First-principles data

According to DFT (r2SCAN), titanium substituting for silicon next to magnesium substituting for silicon in 4H-silicon carbide (P63mc, #186) (on the quasi-cubic site of Si and the quasi-cubic site of Si, net spin 1 μB at charge -1 and 0 μB at charge -2) has a total mass-weighted distortion ΔQ (-1/-2) of 0.66 amu^½ Å and a largest single-atom relaxation between charge states -1 and -2 of 0.06 Å. At the LAK on r2SCAN geometries level, F-43m BP containing 6.7×10²⁰ cm⁻³ of Si_P defects (1.56% of P sites) (periodic array of neutral dopants, at the undoped r2SCAN lattice, no spin-orbit coupling) (remark: the same calculation in HSE06 missed its lab check) shows a theoretical shift in bandgap energy from the undoped to the doped crystal (host-like band edges) of -0.077 eV. At the PBEsol on r2SCAN geometries level, an Pt atom occupying an Ta site in amorphous Ru50Ta50 (mean over sites) (remark: the same calculation in r2SCAN missed its lab check; a learned potential made the glass; only 2 sites gave a value; sites were chosen for an easy hop of the host's atom) shows an E_a(vacancy hop) − E_a(Ta self-hop), from barrier difference minus vacancy binding of 0.42 eV. At the DFT-PBEsol level, the Σ59 (553)[1-10] symmetric tilt grain boundary in fcc Cu (pulled along its normal at 0 K with the lateral lattice held, 50-site bicrystal 2.5 Å across at its narrowest with boundaries 12 Å apart, 450 eV cutoff, strain counted from the clean bicrystal's length, tension positive) shows a normal stress at 18% elongation of 19.2 GPa and a normal stress at 21% elongation of 16.8 GPa. At the DFT (r2SCAN) level, an O atom (bonded to 3 In and 1 Zn; 2.84 Å from the defect) at interstitial H (charge -1; as H on metal; nearest metals Zn at 1.6 Å, Zn at 1.8 Å, Zn at 2.9 Å, In at 2.9 Å and In at 3.1 Å) in amorphous ternary oxide containing indium and zinc in a mole ratio of 2 to 1 (remark: not checked against measurements; a learned potential made the glass; usually not the lowest form at this charge; without the cell's charged background, about 0.2 eV higher per unit of positive charge; with the core hole its sign may differ) shows an initial-state O 1s core-level shift (CLS) from the mean O binding energy in the defect-free film of 0.62 eV and a defect-induced initial-state shift in the O 1s binding energy of the same atom of -0.14 eV. At the PBE0-D3(BJ) on r2SCAN+rVV10 geometries level, one Xe atom in amorphous SiBCN with 8 at.% H (Si28B24N54C8H10 model) (at one cell's lowest site, centred 3.09 Å from the nearest atom of the undisturbed glass, closest contact Xe to H 3.10 Å) (remark: not checked against measurements; the glass is a bond-switching model) shows an energy of solution from the gas phase (negative if energetically favourable) of -0.60 eV. According to HSE06 on r2SCAN geometries, a Ga atom (bonded to 4 O; 3.27 Å from the defect) at interstitial H (charge -1; as a hydroxyl; nearest metals Ga at 2.4 Å, Ga at 2.5 Å, In at 3.1 Å, Ga at 3.3 Å and Ga at 3.3 Å) in amorphous In-Ga-Zn oxide (In:Ga:Zn = 1:2:1) (remark: such values missed their lab check; a learned potential made the glass; metals trap two of the electrons, and in HSE06 such forms are almost never as stable as charge +1; includes a lasting rearrangement of the glass) has a gallium-71 quadrupolar coupling C_Q of 20.1 MHz. According to r2SCAN on r2SCAN+rVV10 geometries, one Ar atom in amorphous Y2Si2O7 (at one cell's lowest site, centred 2.48 Å from the nearest atom of the undisturbed glass, closest contact Ar to O 2.78 Å) (remark: not checked against measurements; a learned potential made the glass) has an energy of solution from the gas phase (negative if energetically favourable) of 0.75 eV. At the HSE06 ΔSCF on r2SCAN+rVV10 geometries level, a surface Hf atom (bonded to 5 O, and to S of the adsorbate; 0.8 Å below the adsorbate-free surface's top heavy atom) beside intact adsorbed H2S on bare monoclinic HfO2(001) (coverage 0.95 per nm²) (remark: its lab check passed, but had no case like this; the surface is metastable, as it has a lower form; its calibration, in a metal, may not carry over; at best metastable, as a reacted form is lower; less sure for a transition metal in a compound) shows an E_B(Hf 4f7/2) (adsorbate-free surface E_vac = 0, calibrated to one experimental line) of 22.10 eV. According to LDA on r2SCAN+rVV10 geometries, a shorted ferroelectric capacitor of (001)-oriented Hf0.5Zr0.5O2 (space group Pca2_1) with VO2-terminated SrVO3(001) electrodes (8 cation planes thick, ordered alloy, cubic perovskite SrVO3 strained to fit the film, abrupt single-domain model, polarization counted from cubic fluorite) (remark: not checked against measurements; the electrode is strained by up to 6.8%; an electrode reconstructed; sensitive to spin) has an E_z in the film (+z along the out-of-plane polarization) of 2.0 MV/cm. According to r2SCAN+rVV10, the ligand transfer F* + Ti(NMe2)4 → NMe2* + TiF(NMe2)3, which hands NMe2 to a top Li atom (originally bonded to 5 F) on (100) LiF surface (1.18 nm² cell) (remark: this method missed its lab check on barriers; a higher saddle may lie on the way; a lower path may exist; crowded by its periodic images; the saddle may be that of another motion) has an E(TS) − E(adsorbed state) of 2.00 eV, an apparent activation barrier relative to the separated reactants of 1.41 eV and an E_a,reverse relative to an intermediate of 0.05 eV. At the r2SCAN+rVV10 level, RuCpEt(CO)2 adsorbed on bare θ-TaN(0001), ending in Ta (coverage 1.12 per nm², intact) (remark: partly dissociated, with a bond stretched by over 18%; the surface is metastable, as it has a lower form; at best metastable, as a reacted form is lower in r2SCAN+rVV10) shows a net Bader charge of the adsorbate of -4.61 e.